Simulation summary

Crystal  Space group  Case  Functional  Remark  Result
TiS3  Cmcm  -0.75% biaxial strain in the (010) plane  DFT-LDA  -  energy relative to the unstrained cell 0.993 meV/atom; mean in-plane stress, positive in tension -1.217 GPa
Hf<sub>3</sub>N<sub>4</sub>  C2/m, monoclinic  (001) in-plane biaxial strain of -0.75%  vdW-DF2  -  energy relative to the unstrained cell 1.884 meV/atom; mean in-plane stress, positive in tension -2.830 GPa
Mg2Cd2STe3  Cm  -3.6% biaxial strain in the (001) plane, other dimensions held  r2SCAN meta-GGA  -  energy relative to the unstrained cell 26.34 meV/atom; mean in-plane stress, positive in tension -3.988 GPa
HfO<sub>8</sub>Si<sub>2</sub>Zr  I-4, tetragonal  +2.4% biaxial (001) strain at constant perpendicular cell length  r2SCAN meta-GGA  -  energy relative to the unstrained cell 21.93 meV/atom; mean in-plane stress, positive in tension 14.18 GPa
Hg<sub>2</sub>S<sub>2</sub>Te<sub>3</sub>Zn<sub>3</sub>  R3m, rhombohedral  sheared by +1.5% between the [1-100] and [11-20] axes  optB88-vdW  -  energy relative to the unstrained cell 0.303 meV/atom; shear stress 0.255 GPa
CaMgO<sub>2</sub>  R-3m, rhombohedral  -2.4% biaxial (0001) strain at constant perpendicular cell length  GGA-PBEsol  -  energy relative to the unstrained cell 13.90 meV/atom; mean in-plane stress, positive in tension -8.552 GPa
Rh2O3(II)-type In<sub>2</sub>O<sub>3</sub>  -  (001) in-plane biaxial strain of +1.5%  r2SCAN meta-GGA  -  energy relative to the unstrained cell 5.155 meV/atom; mean in-plane stress, positive in tension 4.394 GPa
ordered AlAs<sub>0.6</sub>Sb<sub>0.4</sub>  Imm2, orthorhombic  (001) in-plane biaxial strain of +3%  TM  -  energy relative to the unstrained cell 12.47 meV/atom; mean in-plane stress, positive in tension 2.584 GPa
CaSe<sub>3</sub>Sn<sub>2</sub>  Immm, orthorhombic  sheared by +0.75% between the [001] and [010] axes  r2SCAN meta-GGA  doubtful: the cell may not be fully relaxed  energy relative to the unstrained cell 0.086 meV/atom; shear stress 0.141 GPa
trigonal Se  P3<sub>1</sub>21, trigonal  under uniaxial strain of +1% in the [0001] direction  r2SCAN+rVV10  -  energy relative to the unstrained cell 0.508 meV/atom; uniaxial stress, positive in tension 0.615 GPa
AlB2-type B<sub>2</sub>Ti  P6/mmm, hexagonal  +2.4% biaxial (10-10) strain at constant perpendicular cell length  PET-MAD-S 1.6 (machine-learned potential)  -  energy relative to the unstrained cell 15.25 meV/atom; mean in-plane stress, positive in tension 11.56 GPa
L12 TaCo3  Pm-3m  +0.8% biaxial strain in the (111) plane  PET-MAD-S 1.6 (machine-learned potential)  -  energy relative to the unstrained cell 2.482 meV/atom; mean in-plane stress, positive in tension 4.183 GPa
w-BN  -  under uniaxial strain of -4.5% in the [11-20] direction  r2SCAN meta-GGA  -  energy relative to the unstrained cell 39.84 meV/atom; uniaxial stress, positive in tension -49.37 GPa
chalcopyrite BCuSe<sub>2</sub>  -  (100) in-plane biaxial strain of -3%  GGA-PBEsol  -  energy relative to the unstrained cell 14.20 meV/atom; mean in-plane stress, positive in tension -4.666 GPa
IMgSbSe<sub>2</sub>  C2/m, monoclinic  under uniaxial strain of -1.6% in the [100] direction  GGA-PBEsol  -  energy relative to the unstrained cell 0.910 meV/atom; uniaxial stress, positive in tension -0.678 GPa
InIrRhTi  I-4m2, tetragonal  (001) in-plane biaxial strain of +1%  PET-OMAD-S (machine-learned potential)  -  energy relative to the unstrained cell 2.009 meV/atom; mean in-plane stress, positive in tension 2.072 GPa